Computed values

| Compound | Symmetry | Functional | Maximum site-projected spin moment [μB] |
|---|---|---|---|
| VBSbO | P4/nmm | HSE06 hybrid DFT | 2.415 |